First-principles data

compound, symmetry, system, theory, remark, magnetic moment per atom [μB/atom]
KNaRu2O6, No. 15, -, PBEsol, not the ground state, 0.2
Ba2SrFeO6, No. 87, -, vdW-DF, -, 0.4
RbNiInCl6, No. 149, -, r²SCAN, -, 0.2
TiIr2RhAl4, No. 166, "(11-20) slab, 4.3 Å film", HISS, not the ground state, 0.1